DFT results

β-cuprous mercuric iodide, (101) surface plane, 16.2 Å thin film / DFT (r2SCAN) / electron affinity: 4.24 eV